At the HISS level, an As dangling bond (backed by two Ga and one Al) with added NH2 near the interface of Al2O3 on As-terminated GaAs(001) (1.0 Å into the GaAs from interface 2, the lower As-terminated (001) face of GaAs against Al2O3) (remark: one site in one model; the site was built around H, so may be tight; a lower structure may be missing; the passivant also bonds to other atoms; not checked against measurements) shows a reaction energy for passivation exchanging atoms with gas-phase N₂ and H₂, Fermi level at mid-gap of GaAs, exothermic negative of -1.13 eV and a NH₃-based passivation reaction energy with 1/2 H₂ by-product (negative if exothermic), Fermi energy at mid-gap of GaAs of 0.09 eV.
According to r2SCAN, a Si dangling bond (backed by three Si) with added NH2 near the interface of Si2N2O on Si(001) (1.0 Å into the Si from interface 2) (remark: one site in one model; the site was built around H, so may be tight; a lower structure may be missing; the passivant also bonds to other atoms; its depth differs with its charge; not checked against measurements) has a passivation ΔE referenced to molecular N₂ and H₂, midgap Fermi level of Si, negative if exothermic of -1.59 eV and a NH₃ passivation energy E_pass with 1/2 H₂ evolved (E_F = E_v + E_g/2 of Si, exothermic if negative) of -0.60 eV.
According to HISS, a single oxygen vacancy with an added NH unit near the amorphous Al₂O₃/amorphous InGaZnO₄ heterointerface (within non-crystalline InGaZnO₄, 6.4 Å from interface no. 1) (remark: one site in one model; the defect moves or rebonds away from this site; a lower structure may be missing; the passivant doesn't stay bonded at the defect; includes a wider rearrangement of the stack; an unsure charge correction; its depth differs with its charge; not checked against measurements) has a passivation energy E_pass with N₂ and H₂ molecules as atom reservoirs, negative for exothermic, at mid-gap E_F of amorphous InGaZnO₄ of -0.38 eV and an E_pass for NH₃ passivation with H₂ evolution, negative if exothermic, E_F = midgap of amorphous InGaZnO₄ of 0.84 eV.